{"formula": "TlSbBr6", "sg": "C2/m", "xc": "DFT-LDA", "remark": "doubtful", "hole conductivity effective mass (directional harmonic mean) [m_0]": 1.278}